## AsSbSTe<sub>2</sub>, nanosheet, +2% biaxial strain in its plane
PBE0@PBE results
electron affinity: 4.1 eV

## 2H-WSe<sub>2</sub>, -1.6% uniaxial strain along [1-100]
PBE+D3(BJ) results
energy relative to the unstrained cell: 3.316 meV/atom
uniaxial stress, positive in tension: -3.259 GPa

## Cs<sub>2</sub>SnGeI<sub>6</sub> (P4/m), -1% uniaxial strain along [001]
GGA-PBE results
mean transverse strain: 0.277 %

## zinc blende CdS (F-43m), -1.5% biaxial strain in the (110) plane, other dimensions held
Stillinger-Weber (force field) results
energy relative to the unstrained cell: 5.394 meV/atom
mean in-plane stress, positive in tension: -2.382 GPa

## Ta5W2C7 (R-3m), -2% uniaxial strain along [1-100]
r²SCAN results
lattice constant c: 54.05 Å
density: 14.90 g/cm³
mean distance to the nearest neighbour: 2.188 Å
shortest distance from C to its first shell of neighbours: 2.149 Å
longest distance from C to its first shell of neighbours: 2.241 Å
mean transverse strain: 0.558 %

## cubic Cs<sub>2</sub>AgBiCl<sub>6</sub>, -2.4% biaxial strain in the (111) plane
GLLB-SC results
electron effective mass: 0.38 electron masses

## BAl<sub>2</sub>AsSb<sub>2</sub> (P3m1)
PET-OMAD-S (machine-learned potential) results
formation energy: 0.1 eV per atom

## CaMn<sub>3</sub>Ni<sub>4</sub>O<sub>12</sub> (Im-3)
r²SCAN results
magnetic moment: 0.8 μB per atom

## Ge<sub>2</sub>SnN<sub>4</sub> (R3m)
GGA-PBEsol results
formation energy: 0.0 eV per atom

## ordered Ge<sub>0.25</sub>Sn<sub>0.75</sub>C (R3m)
optB88-vdW results
volume: 16 Å³ per atom

## In6WO12 (R-3), +0.75% biaxial strain in the (0001) plane
GGA-PBEsol results
energy relative to the unstrained cell: 0.831 meV/atom
mean in-plane stress, positive in tension: 1.829 GPa

## zinc blende GaN (F-43m)
GW (G₀W₀@PBE) results
calculated smallest direct gap: 2.425 eV
measured: band gap = 3.3 eV (zincblende, 0 K)